## Na2UO4 (Pbca)
r2SCAN meta-GGA results
energy above hull: 18 meV/atom
cohesive energy: 5.51 eV/atom
density: 5.75 g/cm³
formation energy with spin-orbit coupling: -2.831 eV/atom
measured: Na2UO4 (phase not stated): density = 5.51 g/cm³; Na2UO4 (α, Pbam): formation enthalpy = -1897.7 kJ/mol (298.15 K, solution calorimetry)

## Ba11Nb6S28 (P1)
r²SCAN+rVV10 results
elastic constant (C11): 67.3 GPa
elastic constant (C12): 29.5 GPa
elastic constant (C13): 25.6 GPa
elastic constant (C22): 71.4 GPa
elastic constant (C23): 27.1 GPa
elastic constant (C33): 100 GPa

## HfMoSi (Pnma)
r2SCAN meta-GGA results
theoretical band gap: 0.00 eV

## Sc₄RuTe (P2₁/m)
r2SCAN meta-GGA results
absorption of a small sphere in water (400 to 700 nm): 15 μm²/μm³
absorption of a small sphere in water (700 to 1350 nm): 6.3 μm²/μm³

## Mg₁₄FeSb (P6̄m2)
r2SCAN meta-GGA results
states at the Fermi level per eV per atom of its element (Fe 3d): 1.17
states at the Fermi level per eV per atom of its element (Sb 5s): 0.016
states at the Fermi level per eV per atom of its element (Sb 5p): 0.38

## Ba₂P₆O₁₇ (P2₁/c)
r²SCAN + spin-orbit coupling results
valence spin splitting: 0.00 meV
valence spin splitting coefficient α: 0.00 eV Å
conduction spin splitting: 0.00 meV
conduction spin splitting coefficient α: 0.00 eV Å

## Cs2CuAuH6 (I4/mmm)
r2SCAN meta-GGA results
formation energy: -0.16 eV/atom

## Sc₂Pd₉In (P4/mmm)
r2SCAN meta-GGA results
formation energy: -0.74 eV/atom

## Mn₄Si₅O₁₅ (P1̄)
r²SCAN+U results
electron density of states mass: 6.6 m_e
effective density of conduction states at 300 K: 4.3e+20 per cm³
distance to the next conduction band of its spin: 0.00 eV
hole mass: 16 m_e
hole density of states mass: 9.9 m_e
effective density of valence states at 300 K: 7.9e+20 per cm³

## Tl₃BrCl₂ (Immm)
r²SCAN+rVV10 results
field gradient Vzz (Br): 0.93 ×10²¹ V/m²
field gradient's asymmetry (Br): 0.51
quadrupole coupling size (Br): 6.94 MHz
highest NQR line (Br): 3.62 MHz
field gradient Vzz (Cl): -0.21 ×10²¹ V/m²
field gradient's asymmetry (Cl): 0.65

## RuRh₂Pd (R3̄m)
HSE06 hybrid DFT results
theoretical band gap: 0.00 eV

## YRh₃Sn₂ (P6/mmm)
r2SCAN meta-GGA results
nearest neighbours (Rh–Sn): 2.62 Å
nearest neighbours (Y–Sn): 3.31 Å

## CsGdMgSe₃ (Cmcm)
r²SCAN+rVV10 results
mean electron effective mass: 18.00 m_e

## Au5Sn2Ge2 (C2/m)
r2SCAN meta-GGA results
mean Bader basin volume (Au): 24.1 Å³
mean Bader basin volume (Sn): 21.3 Å³
mean Bader basin volume (Ge): 16.9 Å³

## NbSe₂S (P2₁/m)
r²SCAN+rVV10 results
mean Bader basin volume (Nb): 12.6 Å³
mean Bader basin volume (Se): 24.2 Å³
mean Bader basin volume (S): 20.4 Å³

## CuV₆O₁₅ (P1)
r²SCAN+U results
effective density of valence states at 300 K: 9e+20 per cm³
distance to the next valence band of its spin: 0.04 eV
distance to the valence top of the other spin: 0.09 eV

## CePdCd (P-62m)
r2SCAN meta-GGA results
resistivity times mean free path along worst axis: 23.1 ×10⁻¹⁶ Ω m²
spin polarisation of current: -16 %

## KAuI₄ (P2₁/c)
r²SCAN+rVV10 shifted to the HSE06 gap results
refractive index at long wavelengths: 2.75
electronic permittivity: 7.54
refractive index at 589 nm: 3.02
birefringence at long wavelengths: 0.504
birefringence at 589 nm: 2.004
onset of direct absorption at 1 per μm: 1.18 eV

## C₇H₉CoNO₇ (P1̄)
r²SCAN+U+rVV10 results
volume: 8.7 Å³/atom

## CaSiO3 (Imma)
r2SCAN meta-GGA results
mean Bader basin volume (Ca): 10.2 Å³
mean Bader basin volume (Si): 2.5 Å³
mean Bader basin volume (O): 10.9 Å³

## Li₂Cu₂PaTe₄ (C2/m)
r²SCAN+rVV10 results
energy above hull: 50 meV/atom
cohesive energy: 3.89 eV/atom
density: 6.42 g/cm³
formation energy with spin-orbit coupling: -0.734 eV/atom

## C₁₃H₁₂ClN₃O₃ (Cc)
r²SCAN+rVV10 results
distance to the next valence band: 0.00 eV

## MoZn13 (C2/m)
r2SCAN meta-GGA results
wavelength (dip in reflectance): 690 nm
reflectance (dip in reflectance): 58 %

## La₃Rh₂Zn₄ (C2/m)
r2SCAN meta-GGA results
reflectance (450 nm): 53 %
reflectance (550 nm): 52 %
reflectance (633 nm): 54 %
reflectance (650 nm): 56 %